Calculated properties

GaAl3As4 (R3m), -1% biaxial strain in the (0001) plane; PBEsol; strain perpendicular to the (0001) plane 0.532 %
AlIn₂TiO₆ (R3), -1% biaxial strain in the (0001) plane; r2SCAN; strain perpendicular to the (0001) plane 1.007 %
Cs2Rb2HgSb2 (R-3m), +2% biaxial strain in the (0001) plane; HSE06; strain perpendicular to the (0001) plane -0.841 %
double perovskite La₂MgGeO₆, -2% biaxial strain in the (0001) plane; HSE06; strain perpendicular to the (0001) plane 1.242 %
Fe5Co2Ni (R3m), +3.6% biaxial strain in the (0001) plane; r2SCAN; strain perpendicular to the (0001) plane -1.630 %
TiWS₂Se₂ (P-6m2), +2.4% biaxial strain in the (0001) plane; r²SCAN+D3(BJ); strain perpendicular to the (0001) plane -0.915 %
Ta₂HfS₂Se₄ (P3m1), +4.5% biaxial strain in the (0001) plane; r²SCAN+D3(BJ); strain perpendicular to the (0001) plane -1.073 %
Hf2Sn3S4Se6 (P3m1), -0.75% biaxial strain in the (0001) plane; r²SCAN+D3(BJ); strain perpendicular to the (0001) plane 0.472 %
Si₃Ge₅ (R3m), +3% biaxial strain in the (0001) plane; HSE06; strain perpendicular to the (0001) plane -0.924 %
MnK₂GeF₆ (R-3), +1% biaxial strain in the (0001) plane; HSE06; strain perpendicular to the (0001) plane -1.104 %
CuSrTeO₆ (P-31c), +0.8% biaxial strain in the (0001) plane; r2SCAN; strain perpendicular to the (0001) plane -0.708 %
boron phosphide (BP) (P6₃/mmc), -1.5% biaxial strain in the (0001) plane; r²SCAN+rVV10; strain perpendicular to the (0001) plane -0.073 %
SiBi₄Te₇ (P-3m1), +1.5% biaxial strain in the (0001) plane; r²SCAN+rVV10; strain perpendicular to the (0001) plane -1.611 %
PdLa₂As₂ (P6₃/mmc), +3% biaxial strain in the (0001) plane; r2SCAN; strain perpendicular to the (0001) plane -2.514 %
Y₃La₅Sb₈ (R-3m), +1.5% biaxial strain in the (0001) plane; r2SCAN; strain perpendicular to the (0001) plane -1.363 %
Ga₂B₂P₃Sb (R3m), +4.5% biaxial strain in the (0001) plane; HSE06; strain perpendicular to the (0001) plane -1.426 %